ruthenium [P6_3/mmc], B_i at the I2 fault lying in the (0001) plane
functional: RPBE on r2SCAN geometries
remark: not checked against measurements
segregation energy (on the lowest site in the fault, negative if bound): -1.456 eV

Mo substituting for one Sc atom in the outermost atomic layer of Sc-terminated ScSi(010), axes c < a < b
functional: r2SCAN+rVV10 on rescaled rev-vdW-DF2 geometries
remark: the same calculation in rev-vdW-DF2 missed its lab check on pure metals; reference state: run without spin, though it may be magnetic
segregation energy (from the like site 4.8 Å deep, negative if this site is favored): 0.30 eV

indium nitride [P6_3mc], Bi_N at the (10-10) IDB* inversion domain boundary, in the q = 0 charge state
functional: HSE06 on r2SCAN geometries
remark: not checked against measurements
segregation energy (on the site nearest the fault plane, negative if bound): 0.159 eV
segregation energy (on the lowest site near the fault, negative if bound): -0.032 eV

indium phosphide [F-43m], substitutional Sb solute on the P site at a coherent (111) twin boundary, rotation twin, q = 0
functional: r2SCAN (VASP)
remark: not checked against measurements
segregation energy (on the site nearest the fault plane, negative if bound): -0.004 eV